HSE predicts that a hafnium-on-aluminum substitution paired with a hafnium-on-aluminum substitution in θ-Al2O3 (in its lowest form at each charge) (remark: the supercell may bias an open shell's anisotropy; not checked against measurements) has a strain derivative of the defect formation energy, dE_f/dε, for biaxial tension in the (001) plane, q = +1, EF at the VBM of -379 meV/% and a ∂E_form/∂ε for [100] uniaxial loading with free lateral relaxation, tensile strain positive, charge +1, Fermi energy at the VBM of -98 meV/%. DD-r2SCAN gives a magnesium-on-silicon substitution paired with an aluminum-on-silicon substitution in beta-Si3N4 (in its lowest form at each charge) (remark: the supercell may bias an open shell's anisotropy; not checked against measurements) a biaxial strain coefficient of the formation energy, (001) plane, tensile strain positive, charge state q = 0 of -386 meV/%, a rate of change of the formation energy with uniaxial-stress tensile strain along [100], q = 0, lowest value over orientations of -219 meV/% and a strain derivative of the defect formation energy for uniaxial stress along [100] (tensile strain positive), charge state 0, maximum over defect orientations of -56 meV/%.